Calculated properties

Crystal & Case & Method & Remark & Result \\
\hline
Re3 cluster on Ti(0001) & lowest flat-lying form & PBEsol & includes a change of the slab's own moment; the program warned about an electronic state; the slab's magnetism may be an artefact & shortest Re-Re distance within the cluster 2.53 Å; shortest distance to a surface Ti atom 2.37 Å; net Hirshfeld spin moment on the cluster 0.0 μB; adhesion energy against the free cluster frozen in this shape (positive if bound) 17.28 eV \\
a 3-atom Re cluster on bare InP(110) & lowest form found, including any reaction with the surface & r²SCAN+rVV10 & may include a change of the surface itself; an atom lies within the surface; it reacts with the surface, and a lower structure may well be missing & shortest Re-Re distance within the cluster 2.77 Å; shortest distance to a surface P atom 2.18 Å; net Bader charge on the cluster 0.39 e; net Hirshfeld spin moment on the cluster 0.5 μB; adhesion energy against the free cluster frozen in this shape (positive if bound) 14.75 eV \\
a 5-atom Re cluster on monolayer MoTe2 & lowest heaped or upright form & r²SCAN+rVV10 & the program warned about an electronic state & shortest Re-Re distance within the cluster 2.26 Å; shortest distance to a surface Te atom 2.58 Å; net Bader charge on the cluster 0.38 e; net Hirshfeld spin moment on the cluster 1.2 μB; adhesion energy against the free cluster frozen in this shape (positive if bound) 5.58 eV \\
Re_2/β-Si₃N₄(0001) (bare surface) & lowest heaped or upright form & r²SCAN+rVV10 & the surface is metastable, as it has a lower form & shortest Re-Re distance within the cluster 2.16 Å; shortest distance to a surface N atom 2.14 Å; net Bader charge on the cluster 0.93 e; net Hirshfeld spin moment on the cluster 2.4 μB; adhesion energy against the free cluster frozen in this shape (positive if bound) 7.23 eV \\
5-atom rhenium nucleus on the surface of monolayer MoSe₂ & lowest heaped or upright form & r²SCAN+rVV10 & - & shortest Re-Re distance within the cluster 2.27 Å; shortest distance to a surface Se atom 2.40 Å; net Bader charge on the cluster 0.98 e; net Hirshfeld spin moment on the cluster 0.5 μB; adhesion energy against the free cluster frozen in this shape (positive if bound) 5.41 eV \\